Simulation summary

HSE06 gives the (11-20) facet of KTe (potassium telluride) (P6_3/mmc) (slab thickness = 8.3 Å) a calculated Eg^dir of 1.577 eV. HSEsol predicts that a (010) slab of Cs2Se (cesium selenide) (thickness of about 10 Å, with substitution of the outermost Cs by Rb) has a calculated Eg^dir of 2.630 eV. PBEsol predicts that Sc4GeO8(100) (C2/m) (slab thickness = 5.0 Å) has a calculated Eg^dir of 3.161 eV. HSEsol gives the (110) facet of K3In2Br5 (potassium indium bromide) (I4/mmm) (slab thickness = 6.5 Å) a calculated Eg^dir of 3.568 eV. HSE06+D3(BJ) gives a 2D form of Pt5Se9Te (Cm) (layer number N = 1) a calculated Eg^dir of 1.636 eV. HSE06 predicts that the (100) facet of BaGaAl intermetallic (P4/nmm) (slab thickness = 4.4 Å) has a calculated Eg^dir of 0.490 eV. TM predicts that KBaHgSb (F-43m) has a calculated Eg^dir of 1.241 eV. HSE06 predicts that alpha-Li2O(311) (slab thickness = 5.5 Å) has a calculated Eg^dir of 3.541 eV. HSE06 gives AuCuSeS3(001) (P2_1/m) (slab thickness = 22.9 Å) a calculated Eg^dir of 1.661 eV. GW (G₀W₀@PBE) gives a 2D form of Sn2PtS6 (tin platinum sulfide) (R-3) (layer number N = 1) a calculated Eg^dir of 3.673 eV. HSE06+D3 gives Y2CI2 (P-3m1) a calculated Eg^dir of 1.622 eV and a hole eff. mass (directional harmonic avg.) of 0.463 m₀. HSE12s gives a 2D form of Ga2Se5 (gallium selenide) (C2/m) (thickness of 2 layers) a calculated Eg^dir of 2.466 eV.